At the RPBE on r2SCAN geometries level, Ge migration by the interstitial mechanism in NiSi in Pnma (axes b < a < c) (remark: not checked against measurements) shows an Em along [010] of 1.49 eV, a barrier to long-range 3D migration of 1.72 eV, a formation energy of the highest transition state for Ge migration, referenced to bulk Ge of 4.72 eV, a relative energy of the true interstitial configuration, referenced to the most stable configuration with the atom on a host site of 1.30 eV and a diffusion barrier between interstitial sites, excluding paths that rest on a host atom's site of 0.43 eV.
According to r2SCAN on HSE06 geometries, a Fe-on-Ga substitution in InGaZnO4 (indium gallium zinc oxide) in P2/m, #10 (Ga and Zn ordered in rows, charge +1, spin 2, about Cs symmetry, nucleus: Ga with 5 O at 1.87 to 2.15 Å, 3.32 Å from the atom with the most spin, mean of 2 alike) has a spin-up minus spin-down electron count in the atom's Voronoi cell of 0.006 electrons.
At the r2SCAN+rVV10 level, the etch step (*O)3Si(SH) + HF(g) + H2O(g) → (*O)3SiF + H2O(g) + H2S(g) (HF replacing SH, with H2O as the proton's relay) on SiO2(101) surface in the α-cristobalite phase with a silanol number of 4.9 OH/nm² (single silanols) (1.63 nm² cell) shows a zero-point energy term ΔZPE in the reaction barrier from the adsorbed state of -0.05 eV, a ZPE(TS) − ZPE(separated reactants) of 0.13 eV, a zero-point contribution to the pre-reaction co-adsorption energy of the two molecules of 0.18 eV and a zero-point energy correction to the reaction energy from separated reactants to separated products of -0.03 eV.
At the DFT-r2SCAN level, an O atom (bonded to 4 Ga; 2.51 Å from the defect) at an O vacancy holding one H (charge -1; as H on metal; the missing O was bonded to 3 Ga; nearest metals Ga at 1.7 Å, Ga at 1.9 Å, Ga at 2.3 Å, Ga at 3.4 Å and Ga at 3.6 Å) in amorphous Ga2O3 (a-Ga2O3) (remark: such values missed their lab check; a learned potential made the glass; metals trap two of the electrons, and in HSE06 such forms are almost never as stable as charge +1) shows a ¹⁷O quadrupole coupling constant (C_Q) of 4.98 MHz and an EFG asymmetry parameter η of 0.28.
According to r2SCAN+rVV10, the band of the Si-N stretch of N bonded to two C and Si (mixed with the motion of the slab's own bonds; symmetric N-C stretch of CH3 bonded to N; one mode per cell) at the reacting site after the step SiMe3(NMe2) → SiMe3* + NMe2* on bare Si(100), with buckled dimers (p(2×2)) (1.2 nm² cell) (remark: the product may have lower forms) has a harmonic wavenumber of 669 cm^-1 and a harmonic wavenumber after deuteration (H → D) of 625 cm^-1.
According to r2SCAN+rVV10, the reaction Si-C + H2 → Si-H + H-C of one molecule with one Si-C bond in amorphous SiOCN network in which 11% of the atoms are hydrogen (simulation cell Si40O40N18C10H14) (at one 1.98 Å bond picked for a low transition state, with the attacked Si bonded to 2 O, 1 N and 1 C, and the leaving C to 2 H and 2 Si at angles of 97°, 109° and 140° to the bond, in the product) (remark: the glass is a bond-switching model) has a Si–C distance (attacked atom to leaving atom) of 3.45 Å, a distance between the attacked Si and the attacking H of the molecule of 1.46 Å, a H(attacking)–H(transferred) distance of 2.02 Å and a distance d(C–H) between the leaving and transferred atoms of 1.09 Å.
At the DD-RSH-CAM level, W on Zn's site in zinc-blende ZnSe in F-43m (remark: a charge may not be stable) shows a lower limit of the stable charge states of -1 e.
According to DFT-r2SCAN, S on a lattice site in Ge (charge +1, 1 unpaired electron) (remark: sensitive to a small gap between the defect's levels) has a k_stretch(S–Ge) for the nearest Ge of 1.9 eV/Å² and a radial force constant kr between S and each of the 2nd to 4th closest neighbouring Ge atoms of 0.6 eV/Å².